Computed values

SevenNet-0 (machine-learned potential) run on Sc4RuCuAgGa (R-3m), superlattice period 2 + 2 finished: B0 = 92 GPa
SevenNet-l3i5 (machine-learned potential) run on Bi2VSbO8 (I-4), 1 + 1 superlattice finished: B0 = 119 GPa